monoclinic ZrO₂ in P2₁/c, monoclinic, Cl substitutional on O neighboring a Hf substitutional on Zr, charge 0, spin 1/2, on the O site with 3 Zr at a mean 2.09 Å, about C1 symmetry, nucleus: Zr with 7 O at 2.06 to 2.30 Å, 3.3 Å from the atom with the most spin by HSE06 (remark: hardly checked against measurements for such a metal; much of the isotropic part may be the PAW potential's error; the isotropic part is numerically unsure by about 3 MHz; the orbital term is left out, and may be large; the isotropic part lacks core polarization) → ⁹¹Zr Fermi contact term A_iso 4.51 MHz